DFT results

With r2SCAN+rVV10 on r2SCAN geometries, we obtain for the recoil ejection of HfF from the surface of hydroxylated monoclinic HfO2(001), with 7.6 bridging OH per nm², then modified (OH replaced by F: 5.7 per nm²) (kick along the outward normal to the group HfF as a whole with ligands that it shared with its neighbours, which has 4 Hf-O, 1 Hf-F and 1 F-Hf bonds to the surface and whose Hf lies 1.16 Å below the highest atom, 1.06 nm² cell at 0 K) (remark: not checked against measurements) a ΔE for removal of neutral HfF to infinity (all atoms frozen) of 21.08 eV.
With DFT-r2SCAN, we obtain for the recoil ejection of F from the surface of Mo(110), with half a layer of O in threefold hollows (2×1), then modified (added F: 7.2 per nm²) (kick along the outward normal to the F atom, which has 3 F-Mo bonds to the surface and lies 0.02 Å below the highest atom, 1.12 nm² cell at 0 K) (remark: this method missed its lab check on differences between elements' cohesive energies) a single-point removal energy of neutral F with no geometry optimization of 4.87 eV.
Calculations on the recoil ejection of SiF2 from the surface of α-quartz SiO2(0001) + 4.9 HF nm⁻² (added to the bare, siloxane-closed surface) (kick along the outward normal to the group SiF2 as a whole, which has 2 Si-O bonds to the surface and whose Si lies 1.34 Å below the highest atom, 1.44 nm² cell at 0 K) with r2SCAN+rVV10 on r2SCAN geometries (remark: not checked against measurements) yield a ΔE for removal of neutral SiF2 to infinity (all atoms frozen) of 10.75 eV.
With PBEsol on r2SCAN geometries, we obtain for the recoil ejection of N from the surface of TiN(111), with a full layer of F in the places of the next N (kick along the outward normal to the N atom, which has 6 N-Ti bonds to the surface and lies 2.45 Å below the highest atom, 0.93 nm² cell at 0 K) (remark: not checked against measurements) a single-point removal energy of neutral N with no geometry optimization of 9.12 eV.
Calculations on the recoil ejection of AlCl from the surface of initially adsorbate-free Al(111) slab with Cl added at an areal density of 10.9 nm⁻² (kick along the outward normal to the group fragment of 1 Al and 1 Cl as a whole with ligands that it shared with its neighbours, which has 7 Al-Al and 1 Cl-Al bonds to the surface and whose Al lies 5.66 Å below the highest atom, 0.83 nm² cell at 0 K) with RPBE on r2SCAN geometries (remark: the same calculation in r2SCAN missed its lab check on differences between elements' cohesive energies) yield a frozen-atom removal energy (to take neutral fragment of 1 Al and 1 Cl far away with every atom frozen) of 1.62 eV.
Calculations on the recoil ejection of Cl from the surface of initially clean asymmetric-dimer Ge(100)-p(2×2) with HCl added to a coverage of 0.8 × 10¹⁴ cm⁻² (kick along the outward normal to the Cl atom, which has 1 Cl-Ge bond to the surface and is outermost, 1.28 nm² cell at 0 K) with PBEsol on r2SCAN geometries (remark: the same calculation in r2SCAN missed its lab check on differences between elements' cohesive energies) yield a single-point removal energy of neutral Cl with no geometry optimization of 3.89 eV.
With r2SCAN+rVV10 on r2SCAN geometries, we obtain for the recoil ejection of O from the surface of chlorinated rutile TiO2(110), with 2.6 terminal Cl and 2.6 bridging Cl per nm² (kick along the outward normal to the O atom, which has 2 O-Ti bonds to the surface and lies 1.26 Å below the highest atom, 1.15 nm² cell at 0 K) (remark: not checked against measurements) a single-point removal energy of neutral O with no geometry optimization of 7.98 eV.
With DFT-r2SCAN, we obtain for the recoil ejection of F from the surface of fluorinated bixbyite In2O3(111), with 3.4 bridging F per nm² (kick along the outward normal to the F atom, which has 2 F-In bonds to the surface and is outermost, 1.78 nm² cell at 0 K) (remark: not checked against measurements) a single-point removal energy of neutral F with no geometry optimization of 5.19 eV.
Calculations on the recoil ejection of O from the surface of initially adsorbate-free Ru(10-10) slab with O added at an areal density of 13.1 nm⁻² (kick along the outward normal to the O atom, which has 2 O-Ru bonds to the surface and is outermost, 0.92 nm² cell at 0 K) with DFT-r2SCAN (remark: this method missed its lab check on differences between elements' cohesive energies) yield a single-point removal energy of neutral O with no geometry optimization of 4.79 eV.
Calculations on the recoil ejection of H from the surface of (110) face of silicon with every top atom singly terminated by hydrogen and a subsequent HF loading of 3.2 nm⁻² (kick along the outward normal to the H atom, which has 1 H-Si bond to the surface and lies 0.03 Å below the highest atom, 1.25 nm² cell at 0 K) with DFT-r2SCAN (remark: this method missed its lab check on differences between elements' cohesive energies) yield a single-point removal energy of neutral H with no geometry optimization of 3.87 eV.
With RPBE on r2SCAN geometries, we obtain for the recoil ejection of F from the surface of initially bare MgO(100) surface with O replaced by 2 F (5.7 per nm²) (kick along the outward normal to the F atom, which has 3 F-Mg bonds to the surface and is outermost, 1.41 nm² cell at 0 K) (remark: not checked against measurements) a single-point removal energy of neutral F with no geometry optimization of 7.13 eV.
Calculations on the recoil ejection of GeH from the surface of Si0.5Ge0.5(100), with OH on each dimer's Si and H on its Ge, on alternate sides of the row (kick along the outward normal to the group GeH as a whole, which has 3 Ge-Si bonds to the surface and whose Ge lies 2.14 Å below the highest atom, 1.22 nm² cell at 0 K) with HSE06 on r2SCAN geometries (remark: not checked against measurements) yield a ΔE for removal of neutral GeH to infinity (all atoms frozen) of 6.46 eV.
Calculations on the recoil ejection of O from the surface of bare bixbyite Y2O3(111) (kick 25° from the outward normal at a random open azimuth to the O atom, which has 3 O-Y bonds to the surface and is outermost, 1.94 nm² cell at 0 K) with PBEsol on r2SCAN geometries (remark: not checked against measurements) yield a single-point removal energy of neutral O with no geometry optimization of 9.88 eV.
Calculations on the recoil ejection of H from the surface of OH-bearing amorphous Al2O3, rearranged (kick along the outward normal to the H atom, which has 1 H-O bond to the surface and is outermost, 1.11 nm² cell at 0 K) with RPBE on r2SCAN geometries (remark: not checked against measurements; a learned potential made the glass) yield a single-point removal energy of neutral H with no geometry optimization of 5.23 eV.
Calculations on the recoil ejection of S from the surface of monolayer MoS2 with 5.7 O per nm² added (kick along the outward normal to the S atom, which has 2 S-Mo and 1 S-S bonds to the surface and lies 4.55 Å below the highest atom, 1.40 nm² cell at 0 K) with PBEsol on r2SCAN geometries (remark: not checked against measurements) yield a single-point removal energy of neutral S with no geometry optimization of 5.56 eV.
With RPBE on r2SCAN geometries, we obtain for the recoil ejection of CuCl from the surface of initially adsorbate-free Cu(110) slab with Cl added at an areal density of 8.4 nm⁻² (kick along the outward normal to the group CuCl as a whole with ligands that it shared with its neighbours, which has 7 Cu-Cu, 1 Cu-Cl and 2 Cl-Cu bonds to the surface and whose Cu lies 1.82 Å below the highest atom, 0.72 nm² cell at 0 K) (remark: the same calculation in r2SCAN missed its lab check on differences between elements' cohesive energies) a ΔE for removal of neutral CuCl to infinity (all atoms frozen) of 2.29 eV.